| crystal | case | functional | remark | result |
|---|---|---|---|---|
| a-Pb<sub>9.8</sub>O<sub>62.9</sub>Bi<sub>2.8</sub>Si<sub>24.5</sub> | - | r2SCAN+rVV10 | a learned potential made the glass | volumetric mass density 4.56 g/cm^3 |
| amorphous aluminum zirconium oxide (Zr/(Al+Zr) = 0.37) | - | r2SCAN+rVV10 | a learned potential made the glass | mass per unit volume 4.220 g/cm^3; Young's modulus of elasticity 151.294 GPa; mean cation coordination number 5.329; average nearest-neighbor bond length 1.955 Å; energy of formation ΔE<sub>f</sub> -3.392 eV per atom |
| a-TiO<sub>2</sub> | C atom occupying an O site | hybrid DFT (HSE06) | this method missed its lab check; a learned potential made the glass; only 2 of 6 sites gave a value | std. dev. over sites, vertical level vs. VBM, -1 → 0 0.16 eV; std. dev. over sites, vertical level vs. VBM, -1 → -2 0.22 eV |
| amorphous SiO₂-ZrO₂-La₂O₃ (molar ratio 85.1:12.3:2.6) | - | r2SCAN+rVV10 | a learned potential made the glass | harmonic heat capacity at 500 K 0.814 kJ/(kg K); harmonic heat capacity at 600 K 0.864 kJ/(kg K) |
| amorphous Mg70Ag15Cu15 | - | DFT (r2SCAN) | a learned potential made the glass | harmonic heat capacity at 100 K 0.361 kJ/(kg K); harmonic heat capacity at 150 K 0.458 kJ/(kg K); harmonic heat capacity at 200 K 0.506 kJ/(kg K); harmonic heat capacity at 250 K 0.531 kJ/(kg K); harmonic heat capacity at room temperature 0.546 kJ/(kg K); harmonic heat capacity at 400 K 0.562 kJ/(kg K) |
| amorphous Hf63Zr22Ti15 oxide | - | DFT (r2SCAN) | a learned potential made the glass | low-frequency dielectric constant 21.586 |
| a-La<sub>2</sub>Si<sub>2</sub>O<sub>7</sub> | C atom occupying a Si site | hybrid DFT (HSE06) | this method failed its lab check; a learned potential made the glass; the carrier often lies away from the defect | std. dev. of the +1/0 charge transition level (above VBM, over sites) 0.37 eV |
| a-Se-As (23 at.% As, balance Se) | - | r2SCAN+rVV10 | a learned potential made the glass; this method failed its lab check; its conductivities tend to be low | AF thermal conductivity at room temperature 0.138 W m-1 K-1; thermal diffusivity a (T = 300 K) 0.105 mm²/s |
| amorphous Si61Al24Ca15 oxynitride with 16% N | - | r2SCAN+rVV10 | a learned potential made the glass; this method failed its lab check; its conductivities tend to be low | AF thermal conductivity at room temperature 0.964 W m-1 K-1; thermal diffusivity a (T = 300 K) 0.496 mm²/s |
| amorphous silicon sodium oxide (Na/(Si+Na) = 0.25) | - | r2SCAN+rVV10 | a learned potential made the glass | volumetric mass density 2.39 g/cm^3 |
| a-SiLaAlON (31 at.% Si, 7.3 at.% La, 2.4 at.% Al, 24.3 at.% O and 34.9 at.% N) | - | r2SCAN+rVV10 | a learned potential made the glass | average BEC of Al 2.73 e; average BEC of La 4.02 e; average BEC of N -2.42 e; average BEC of O -2.07 e; average BEC of Si 3.18 e |
| amorphous aluminum tantalum oxide (Ta/(Al+Ta) = 0.49) | - | r2SCAN+rVV10 | a learned potential made the glass; this method failed its lab check; its conductivities tend to be low | harmonic (Allen-Feldman) thermal conductivity at 600 K 0.924 W m-1 K-1 |
| a-SiYON (27.8 at.% Si, 11.4 at.% Y, 37.1 at.% O and 23.7 at.% N) | - | DFT (r2SCAN) | a learned potential made the glass | low-frequency dielectric constant 10.023 |
| amorphous aluminum titanium boron silicon oxide (Ti/(Al+Ti+B+Si) = 0.24, B/(Al+Ti+B+Si) = 0.23, Si/(Al+Ti+B+Si) = 0.22) | - | r2SCAN+rVV10 | a learned potential made the glass | harmonic heat capacity at 500 K 0.970 kJ/(kg K); harmonic heat capacity at 600 K 1.03 kJ/(kg K) |
| a-AlHfON (20.8 at.% Al, 20.8 at.% Hf, 29.2 at.% O and 29.2 at.% N) | - | r2SCAN+rVV10 | a learned potential made the glass; this method failed its lab check; its conductivities tend to be low | harmonic (Allen-Feldman) thermal conductivity at 100 K 0.324 W m-1 K-1; harmonic (Allen-Feldman) thermal conductivity at 150 K 0.466 W m-1 K-1; harmonic (Allen-Feldman) thermal conductivity at 200 K 0.585 W m-1 K-1; harmonic (Allen-Feldman) thermal conductivity at 250 K 0.677 W m-1 K-1; harmonic (Allen-Feldman) thermal conductivity at 400 K 0.839 W m-1 K-1; harmonic (Allen-Feldman) thermal conductivity at 500 K 0.892 W m-1 K-1 |
| amorphous zinc gallium tin oxide (Ga/(Zn+Ga+Sn) = 0.3, Sn/(Zn+Ga+Sn) = 0.28) | - | r2SCAN+rVV10 | a learned potential made the glass | volumetric mass density 5.80 g/cm^3 |
| amorphous hafnium strontium lanthanum oxide (Sr/(Hf+Sr+La) = 0.34, La/(Hf+Sr+La) = 0.15) | - | r2SCAN+rVV10 | a learned potential made the glass | harmonic heat capacity at 500 K 0.354 kJ/(kg K); harmonic heat capacity at 600 K 0.363 kJ/(kg K) |
| amorphous boron titanium aluminum oxide (Ti/(B+Ti+Al) = 0.25, Al/(B+Ti+Al) = 0.24) | - | r2SCAN+rVV10 | a learned potential made the glass | Cahill minimum lattice thermal conductivity at room temperature 1.2 W m-1 K-1; κ<sub>min</sub> (Cahill-Pohl, high-T limit) 1.4 W m-1 K-1; longitudinal sound velocity 6.08 km/s; transverse sound velocity 3.34 km/s |
| amorphous Hf60Si21Al19 oxide | - | r2SCAN+rVV10 | a learned potential made the glass; this method failed its lab check; its conductivities tend to be low | harmonic (Allen-Feldman) thermal conductivity at 600 K 0.875 W m-1 K-1 |
| a-Te-Ge-In-Ga (17 at.% Ge, 17 at.% In and 14 at.% Ga, balance Te) | - | r2SCAN with HSE06's shift | a learned potential made the glass | optical constant n at 1550 nm 4.151 |
| a-SiN<sub>0.613</sub> (2.821 g/cc) | - | r2SCAN+rVV10 | a learned potential made the glass; this method failed its lab check; its conductivities tend to be low | harmonic (Allen-Feldman) thermal conductivity at 100 K 0.453 W m-1 K-1; harmonic (Allen-Feldman) thermal conductivity at 150 K 0.678 W m-1 K-1; harmonic (Allen-Feldman) thermal conductivity at 200 K 0.830 W m-1 K-1; harmonic (Allen-Feldman) thermal conductivity at 250 K 0.933 W m-1 K-1; harmonic (Allen-Feldman) thermal conductivity at 400 K 1.09 W m-1 K-1; harmonic (Allen-Feldman) thermal conductivity at 500 K 1.14 W m-1 K-1 |
| a-Si<sub>0.5</sub>C<sub>0.5</sub>:H (8 at.% H, 2.660 g/cc) | - | r2SCAN+rVV10 | a learned potential made the glass | Cahill minimum lattice thermal conductivity at room temperature 1.6 W m-1 K-1; κ<sub>min</sub> (Cahill-Pohl, high-T limit) 2.5 W m-1 K-1; longitudinal sound velocity 10.0 km/s; transverse sound velocity 6.44 km/s |
| a-As-Se-Ge (37 at.% Se and 24 at.% Ge, balance As) | - | r2SCAN+rVV10 | a learned potential made the glass; its conductivities tend to be high | Cahill minimum lattice thermal conductivity at room temperature 0.33 W m-1 K-1; κ<sub>min</sub> (Cahill-Pohl, high-T limit) 0.34 W m-1 K-1; longitudinal sound velocity 2.62 km/s; transverse sound velocity 1.45 km/s |
| amorphous Ge35Sb14Se51 | - | r2SCAN+rVV10 | a learned potential made the glass; this method failed its lab check; its conductivities tend to be low | AF thermal conductivity at room temperature 0.175 W m-1 K-1; thermal diffusivity a (T = 300 K) 0.125 mm²/s |